Calculated properties

- chalcopyrite MgSiAs$_2$ in No. 122: r2SCAN meta-GGA E above hull 0.0 meV atom⁻¹, atomization energy per atom 3.45 eV/atom, mass density 3.59 g/cm³